Computed values

| Formula | Case | Functional | Remark | q (E_VBM ≤ EF ≤ E_CBM, In0.5Ga0.5As) [e] |
|---|---|---|---|---|
| Ga dangling bond (backed by two As and one O) with added H near the interface of Al2O3 on cation-terminated In0.5Ga0.5As(001) | 0.4 Å beneath interface 1 in In0.5Ga0.5As, upper cation-terminated (001) In0.5Ga0.5As–Al2O3 interface | HISS | one site in one model; shallow levels aren't counted; a lower structure may be missing | 0.00 |